Simulation summary

DFT-r2SCAN predicts that PdAsSe in P2₁3, #198 has a volumetric mass density of 7.46 g/cc, an energy relative to the most stable decomposition products of -48 meV per atom, an atomisation energy per atom of 3.55 eV/atom and a density of states at the Fermi level of 0.52 per eV per atom. Experiment gives PdAsSe (kalungaite, Pa-3) a density of 7.59 g/cm³ (calculated from X-ray cell, natural mineral).
r2SCAN+rVV10 predicts that Cs₂ThCl₆ in Fm-3m, #225 has a volumetric mass density of 3.94 g/cc, an energy relative to the most stable decomposition products of 17 meV per atom and an atomisation energy per atom of 4.29 eV/atom.
r2SCAN+rVV10 predicts that SrAl₂Te₄ in I422, #97 has a volumetric mass density of 4.69 g/cc and an atomisation energy per atom of 3.76 eV/atom.
DFT-r2SCAN gives AgTeS in P213 a volumetric mass density of 6.13 g/cc, an energy relative to the most stable decomposition products of 46 meV per atom, an atomisation energy per atom of 2.73 eV/atom and a density of states at the Fermi level of 0.57 per eV per atom.
r2SCAN+rVV10 predicts that KBeBr3 in Immm has a volumetric mass density of 3.30 g/cc, an energy relative to the most stable decomposition products of 20 meV per atom and an atomisation energy per atom of 3.34 eV/atom.
r2SCAN+rVV10 gives CsAgHfS₃ in Cmcm, #63 a volumetric mass density of 5.77 g/cc, an energy relative to the most stable decomposition products of 45 meV per atom and an atomisation energy per atom of 4.67 eV/atom.
r2SCAN+rVV10 gives MgTaCO in P4/nmm a volumetric mass density of 9.25 g/cc, an energy relative to the most stable decomposition products of 142 meV per atom, an atomisation energy per atom of 6.91 eV/atom and a density of states at the Fermi level of 0.10 per eV per atom.
DFT-r2SCAN gives ScGa in Cmcm, #63 a volumetric mass density of 4.78 g/cc, an energy relative to the most stable decomposition products of -35 meV per atom, an atomisation energy per atom of 4.12 eV/atom and a density of states at the Fermi level of 0.65 per eV per atom.
DFT-r2SCAN predicts that TiPd₃ in I4/mmm, #139 has a volumetric mass density of 10.31 g/cc, an energy relative to the most stable decomposition products of 14 meV per atom, an atomisation energy per atom of 4.89 eV/atom and a density of states at the Fermi level of 0.26 per eV per atom.
DFT-r2SCAN predicts that Y₂IO₆Cl in P2₁2₁2, #18 has a volumetric mass density of 4.99 g/cc, an energy relative to the most stable decomposition products of 48 meV per atom and an atomisation energy per atom of 4.91 eV/atom.
DFT-r2SCAN predicts that Ta₂NiH in I4/mcm, #140 has a volumetric mass density of 14.37 g/cc, an energy relative to the most stable decomposition products of 1 meV per atom, an atomisation energy per atom of 5.98 eV/atom and a density of states at the Fermi level of 0.55 per eV per atom.
r2SCAN+rVV10 gives NaTlO in P2₁/m, #11 a volumetric mass density of 7.07 g/cc and an atomisation energy per atom of 3.21 eV/atom.
DFT-r2SCAN gives MgRh₂O₄ in Pnma, #62 (spin-restricted) a volumetric mass density of 6.53 g/cc and an atomisation energy per atom of 4.84 eV/atom.
r2SCAN+D4 predicts that Al₂GeSe₃Br₂ in P-3m1, #164 has a volumetric mass density of 3.91 g/cc and an energy relative to the most stable decomposition products of 36 meV per atom.
DFT-r2SCAN gives Cd₂O(OH)₂ in P-3m1, #164 a volumetric mass density of 5.85 g/cc, an energy relative to the most stable decomposition products of 28 meV per atom and an atomisation energy per atom of 3.35 eV/atom.
DFT-r2SCAN gives Sr2AlSbO6 in P-3m1 a volumetric mass density of 5.73 g/cc, an energy relative to the most stable decomposition products of 36 meV per atom and an atomisation energy per atom of 5.43 eV/atom.